DFT results

With vdW-DF3-opt2, we obtain for neutral Geᵢ in SnGe₁₃ (Imm2, No. 44) (28-atom supercell) a density of electronic states g(E) within roughly 0.4 eV on either side of the Fermi level of 0.268 states/eV per atom.

With r2SCAN meta-GGA, we obtain for Co_As (5-fold site) in Y₂Ni₄GeAs₃ (P4̄m2, No. 115) (with 16.7% cobalt) a density of electronic states g(E) within roughly 0.4 eV on either side of the Fermi level of 0.539 states/eV per atom, a spin polarization around the Fermi energy of -13.93 %, a net magnetic moment of the simulation cell (spin only) of 2.921 Bohr magnetons and a largest single-site spin moment (m_max) of 1.985 Bohr magnetons.

With HSE06 hybrid DFT, we obtain for Sn substituting for Te in AgGaTe2 (I-42d) (1 in 16) a calculated largest spacing between adjacent energy levels near the Fermi level of 0.507 eV and a calculated HOMO-LUMO energy gap ΔEHL of 0.507 eV. Measurements on undoped AgGaTe2 (chalcopyrite, I-42d) find a band gap of 1.35 eV.

Calculations on neutral V_Al (site 2 of 6) in YInAl₆N₈ (Pm, No. 6) (32-atom supercell) with PBEsol+SOC yield a net magnetic moment of the simulation cell (spin only) of 1.001 Bohr magnetons, a largest single-site spin moment (m_max) of 0.423 Bohr magnetons and a largest magnitude of the atomic orbital moment μL of 0.002 Bohr magnetons.